one Ga atom on free-standing pristine monolayer GaS; r2SCAN+rVV10 (remark: this method missed its lab check); E_bind at the most favourable binding site, free-atom reference, positive when bound 0.78 eV; transition-state energy relative to the isolated atom, for passage through the sheet 0.97 eV; relative energy of the deepest site (zero: Ga atom in its bulk) 2.26 eV; transition-state energy for passing through the sheet, relative to bulk Ga 4.01 eV
one Ni adatom on freestanding perfect 1H-MoS2 monolayer with the in-plane lattice expanded by 2% biaxially; RPBE on r2SCAN+rVV10 geometries (remark: the same calculation in r2SCAN+rVV10 missed its lab check); E_bind at the most favourable binding site, free-atom reference, positive when bound 2.73 eV; transition-state energy relative to the isolated atom, for passage through the sheet 0.29 eV
cubic copper (Cu) (Fm-3m), substitutional P-S pair (both on Cu sites), supercell size: 108 sites; PBEsol on rescaled r2SCAN geometries (remark: the same calculation in r2SCAN missed its lab check on indium's pairs in Cu and Ag; the two sharing one site, which wasn't tried, may be lower); binding energy Eb in the most energetically favorable arrangement identified (positive values indicate attraction) 0.092 eV
one Ag adatom on freestanding perfect 1H-WSe2 monolayer with the in-plane lattice expanded by 2% biaxially; r2SCAN+rVV10 (remark: this method missed its lab check); E_bind at the most favourable binding site, free-atom reference, positive when bound 0.72 eV; transition-state energy relative to the isolated atom, for passage through the sheet 2.52 eV; relative energy of the deepest site (zero: Ag atom in its bulk) 2.44 eV; transition-state energy for passing through the sheet, relative to bulk Ag 5.69 eV
one bismuth atom on free-standing monolayer 1H-MoSe2 with one molybdenum vacancy; r2SCAN+rVV10 (remark: this method missed its lab check); E_bind at the most favourable binding site, free-atom reference, positive when bound 3.49 eV; transition-state energy relative to the isolated atom, for passage through the sheet -1.20 eV; relative energy of the deepest site (zero: Bi atom in its bulk) -0.95 eV; transition-state energy for passing through the sheet, relative to bulk Bi 1.35 eV; energy of the lowest-energy site referenced to the adatom on the pristine sheet -3.16 eV; transition-state energy for passing through the sheet, relative to an adatom on the pristine sheet -0.87 eV
single Zn atom on suspended 1H-MoS2 monolayer with a 21.8° 5-7 tilt grain boundary having S-S bonds; r2SCAN+rVV10 (remark: this method missed its lab check); E_bind at the most favourable binding site, free-atom reference, positive when bound 1.05 eV; relative energy of the deepest site (zero: Zn atom in its bulk) 0.63 eV; energy of the lowest-energy site referenced to the adatom on the pristine sheet -0.86 eV
Ir (Fm-3m), N-N pair (interstitial N), 108-site supercell, 2.21 Å apart, sharing 2 host neighbours, each N beside 4 Ir; RPBE on rescaled r2SCAN geometries (remark: not checked against measurements; the interaction reaches far, so further shells and periodic images may matter); binding energy Eb (positive values indicate an attractive interaction) -0.442 eV
one Sr atom on free-standing pristine monolayer 1T-PtS2; rev-vdW-DF2 on r2SCAN+rVV10 geometries (remark: the same calculation in r2SCAN+rVV10 missed its lab check); E_bind at the most favourable binding site, free-atom reference, positive when bound 2.65 eV; transition-state energy relative to the isolated atom, for passage through the sheet 1.02 eV
one V atom on free-standing monolayer h-BN with a six-atom hole (one ring); HSE06+rVV10 on r2SCAN+rVV10 geometries (remark: the same calculation in r2SCAN+rVV10 missed its lab check); E_bind at the most favourable binding site, free-atom reference, positive when bound 5.48 eV; energy of the lowest-energy site referenced to the adatom on the pristine sheet -4.93 eV
isolated V atom on substrate-free 1H-MoS2 single layer with a same-side S vacancy pair on nearest-neighbour sites of the upper face; HSE06+rVV10 on r2SCAN+rVV10 geometries (remark: the same calculation in r2SCAN+rVV10 missed its lab check); E_bind at the most favourable binding site, free-atom reference, positive when bound 4.03 eV; transition-state energy relative to the isolated atom, for passage through the sheet -1.21 eV; energy of the lowest-energy site referenced to the adatom on the pristine sheet -2.02 eV; transition-state energy for passing through the sheet, relative to an adatom on the pristine sheet 0.79 eV
one Y atom on free-standing monolayer GaS with one S vacancy in the upper face; HSE06+rVV10 on r2SCAN+rVV10 geometries (remark: the same calculation in r2SCAN+rVV10 missed its lab check; may not be converged; a lower state that displaces an atom of the sheet isn't counted); E_bind at the most favourable binding site, free-atom reference, positive when bound 4.15 eV; energy of the lowest-energy site referenced to the adatom on the pristine sheet -2.46 eV
one Ga atom on free-standing monolayer 1H-MoS2 with a 21.8° tilt boundary of pentagons and heptagons, with Mo-Mo bonds; HSE06+rVV10 on r2SCAN+rVV10 geometries (remark: the same calculation in r2SCAN+rVV10 missed its lab check); E_bind at the most favourable binding site, free-atom reference, positive when bound 3.10 eV; transition-state energy relative to the isolated atom, for passage through the sheet -2.77 eV; energy of the lowest-energy site referenced to the adatom on the pristine sheet -1.60 eV; transition-state energy for passing through the sheet, relative to an adatom on the pristine sheet -1.26 eV
single V atom on freestanding 1T-PtSe2 monolayer with one Se vacancy in the top Se layer; HSE06+rVV10 on r2SCAN+rVV10 geometries (remark: the same calculation in r2SCAN+rVV10 missed its lab check; a lower state that displaces an atom of the sheet isn't counted); E_bind at the most favourable binding site, free-atom reference, positive when bound 4.68 eV; energy of the lowest-energy site referenced to the adatom on the pristine sheet -1.98 eV
one Rh atom on free-standing pristine monolayer h-BN, at 2% biaxial tension; RPBE on r2SCAN+rVV10 geometries (remark: the same calculation in r2SCAN+rVV10 missed its lab check); E_bind at the most favourable binding site, free-atom reference, positive when bound 0.73 eV; transition-state energy relative to the isolated atom, for passage through the sheet 4.90 eV
cubic molybdenum (Mo) (Im-3m), interstitial O paired with F sitting off-centre in the Mo vacancy, 108-site cell, pair separation 2.87 Å, no common host neighbours, F with 5 and O with 4 Mo neighbours; r²SCAN (remark: not checked against measurements; may include binding to the vacancy beside F; the interaction reaches far, so further shells and periodic images may matter); binding energy Eb (positive values indicate an attractive interaction) 1.301 eV
Co adatom on a free-standing 1H-MoSe2 monolayer with two neighbouring V_Se2 column vacancies, top and bottom Se missing in each; rev-vdW-DF2 on r2SCAN+rVV10 geometries (remark: the same calculation in r2SCAN+rVV10 missed its lab check); E_bind at the most favourable binding site, free-atom reference, positive when bound 4.69 eV; transition-state energy relative to the isolated atom, for passage through the sheet -3.06 eV; energy of the lowest-energy site referenced to the adatom on the pristine sheet -2.36 eV; transition-state energy for passing through the sheet, relative to an adatom on the pristine sheet -0.73 eV
isolated Y atom on a suspended pristine 1H-MoS2 monolayer; HSE06+rVV10 on r2SCAN+rVV10 geometries (remark: the same calculation in r2SCAN+rVV10 missed its lab check); E_bind at the most favourable binding site, free-atom reference, positive when bound 2.59 eV; transition-state energy relative to the isolated atom, for passage through the sheet 1.00 eV
isolated W atom on free-standing monolayer 1H-MoS2 with one Re-for-Mo substitution; RPBE on r2SCAN+rVV10 geometries (remark: the same calculation in r2SCAN+rVV10 missed its lab check; a lower state that displaces an atom of the sheet isn't counted); E_bind at the most favourable binding site, free-atom reference, positive when bound 3.96 eV; energy of the lowest-energy site referenced to the adatom on the pristine sheet -2.66 eV
single Au atom on freestanding GaSe monolayer with one Se vacancy in the top Se layer; r2SCAN+rVV10 (remark: this method missed its lab check); E_bind at the most favourable binding site, free-atom reference, positive when bound 3.72 eV; relative energy of the deepest site (zero: Au atom in its bulk) 0.09 eV; energy of the lowest-energy site referenced to the adatom on the pristine sheet -2.80 eV
Sb/1H-NbS2 monolayer with one upper-face S monovacancy (one Sb atom, no substrate); RPBE on rev-vdW-DF2 geometries (remark: the same calculation in r2SCAN+rVV10 missed its lab check); E_bind at the most favourable binding site, free-atom reference, positive when bound 2.14 eV; transition-state energy relative to the isolated atom, for passage through the sheet 1.96 eV; energy of the lowest-energy site referenced to the adatom on the pristine sheet -0.10 eV; transition-state energy for passing through the sheet, relative to an adatom on the pristine sheet 4.00 eV
Al (Fm-3m), F-O pair (F off-centre on a vacant Al site and interstitial O), 108-site supercell, 2.33 Å apart, sharing 2 host neighbours, F beside 3 Al, O beside 4 Al; RPBE on rescaled r2SCAN geometries (remark: not checked against measurements; takes r2SCAN's k-mesh correction, which is too large for this functional; may include binding to the vacancy beside F; the interaction reaches far, so further shells and periodic images may matter); binding energy Eb (positive values indicate an attractive interaction) 0.288 eV
Zn adatom on a free-standing 1T-SnS2 monolayer containing a single top-layer S vacancy; r2SCAN+rVV10 (remark: this method missed its lab check; a lower state that displaces an atom of the sheet isn't counted); E_bind at the most favourable binding site, free-atom reference, positive when bound 2.10 eV; relative energy of the deepest site (zero: Zn atom in its bulk) -0.41 eV; energy of the lowest-energy site referenced to the adatom on the pristine sheet -0.92 eV
single Hf atom on suspended 1H-MoS2 monolayer with three S-column vacancies surrounding a single ring; HSE06+rVV10 on r2SCAN+rVV10 geometries (remark: the same calculation in r2SCAN+rVV10 missed its lab check); E_bind at the most favourable binding site, free-atom reference, positive when bound 7.79 eV; transition-state energy relative to the isolated atom, for passage through the sheet -5.36 eV; energy of the lowest-energy site referenced to the adatom on the pristine sheet -5.16 eV; transition-state energy for passing through the sheet, relative to an adatom on the pristine sheet -2.72 eV
single Se atom on free-standing nanoporous graphene (one hexagon of six C atoms removed, 6 pore-edge atoms substituted by N); RPBE-D3(0) on r2SCAN+rVV10 geometries (remark: barely checked against measurements); atomic binding energy at the strongest binding site (free-atom reference, exothermic positive) 1.64 eV